Calculated properties

DFT-r2SCAN gives Pd8AsP2 [Cm] a states at the Fermi level per eV per atom of its element (Pd 4d) of 0.28, a states at the Fermi level per eV per atom of its element (As 4s) of 0.090, a states at the Fermi level per eV per atom of its element (As 4p) of 0.56 and a states at the Fermi level per eV per atom of its element (P 3p) of 0.34.
DFT-r2SCAN predicts that La3Ir3Ga8 [Immm] has a mean Bader basin volume (La) of 21.1 Å³, a mean Bader basin volume (Ir) of 22.0 Å³ and a mean Bader basin volume (Ga) of 17.7 Å³.